Simulation summary

α-quartz GeO2 [No. 152], complex formed by Al substituting for Ge and Hf substituting for Ge, charge 0, spin 1/2, about C1 symmetry, nucleus: Ge with 4 O at 1.73 to 1.75 Å, 3.62 Å from the atom with the most spin by PBEsol on HSE06 geometries (remark: HSE06, which gave the structure, may spread the hole too far; the isotropic part lacks core polarization) -> isotropic hyperfine coupling A_iso of the ⁷³Ge nucleus 7.90 MHz, b(⁷³Ge) (hyperfine tensor with A∥ = a + 2b) -0.07 MHz
diamond-cubic Ge [Fd-3m], N on Ge's site next to interstitial O, at the measured lattice, charge 0, spin 1/2, about C1 symmetry, nucleus: Ge with 4 Ge at 2.45 Å, 4.03 Å from the atom with the most spin, the lower in isotropic coupling's size of 2 such by r2SCAN on HSE06 geometries (remark: rough, as it's sensitive to the k-mesh; the isotropic part lacks core polarization) -> isotropic hyperfine coupling A_iso of the ⁷³Ge nucleus -11.8 MHz, b(⁷³Ge) (hyperfine tensor with A∥ = a + 2b) -2.18 MHz